First-principles data

* Si(111) with every top Si atom bearing a single H, etch step (*Si)GeCl3 + H(g) → *Si• + GeHCl3(g) (H• breaking the last Ge-Si back bond, from the Ge side), 1.15 nm² surface cell: HSE06-D3(BJ)//r2SCAN+rVV10 (remark: not checked against measurements) adsorption energy before reaction (negative if bound) -0.01 eV, reaction energy (from the separated reactants to the separated products) -0.26 eV
* (101) surface of α-cristobalite SiO$_{2}$ bearing 2.4 trimethylsiloxy and 2.4 OH groups per nm², etch step (*O)Si(CH3)3 + HCl(g) → (*O)SiCl(CH3)2 + CH4(g) (HCl replacing CH3), 1.63 nm² surface cell: r2SCAN+rVV10 (remark: not checked against measurements) adsorption energy before reaction (negative if bound) -0.49 eV, reaction energy (from the separated reactants to the separated products) -1.28 eV, reaction energy (from the separated reactants to the adsorbed products, before desorption) -1.44 eV, desorption energy of the gaseous product 0.17 eV